Formula & Symmetry & System & Functional & Remark & Result \\
\hline
V2MoSn & Ama2 & -1.5% biaxial strain in the (010) plane & BEEF-vdW & doubtful: the average over energy may be far from the value at the Fermi level itself, and can even change the other way & average DOS within approximately ±0.2 eV of the Fermi level 0.656 states/eV per atom \\
orthorhombic TiVCr2N4 & Pmmm & pressurized to 2 GPa & HSE06 & doubtful & computed band gap 0.00 eV \\